Calculated properties

formula; symmetry; case; theory; remark; result
monoclinic hafnia; P2_1/c, monoclinic; N dopant on an O site, 3-fold Hf-coordinated O site, mean distance 2.08 Å, total magnetic moment 1 μB for q = +2 and 0 μB for q = +1, metastable configuration for q = +2; r²SCAN; "one charge is never the lowest (negative U); from an extrapolated curve; such barriers missed their lab check, and real ones can be far lower"; electron capture barrier from Marcus theory (initial charge state +2) 1.32 eV
β-Si3N4; P63/m; Hg on Si's site, net spin 1 μB at charge -1 and 0 μB at charge -2; HISS; such barriers missed their lab check, and real ones can be far lower; activation barrier for capture of a hole at charge -2, Marcus model 0.60 eV
silicon; -; Y in an interstitial position, overall spin moment 1 μB when the defect charge is +2, 2 μB when it is +1; r²SCAN; "the spin is unsure; such barriers missed their lab check, and real ones can be far lower"; "electron capture barrier from Marcus theory (initial charge state +2) 0.72 eV; activation barrier for capture of a hole at charge +1, Marcus model 0.33 eV"
gallium nitride; -; Rh in an interstitial position, overall spin moment 0 μB when the defect charge is +3, 1 μB when it is +2; HSE06; such barriers missed their lab check, and real ones can be far lower; "electron capture barrier from Marcus theory (initial charge state +3) 0.61 eV; classical barrier for hole capture at charge state +2 (configuration-coordinate diagram) 0.01 eV; activation barrier for capture of a hole at charge +2, Marcus model 0.01 eV"
4H-silicon carbide; P6_3mc, hexagonal; Rh in an interstitial position, overall spin moment 1 μB when the defect charge is 0, 0 μB when it is -1; r²SCAN; "other motions may carry the capture; the carrier changes its orbital on the way; such barriers missed their lab check, and real ones can be far lower"; electron capture barrier from Marcus theory (initial charge state 0) 0.17 eV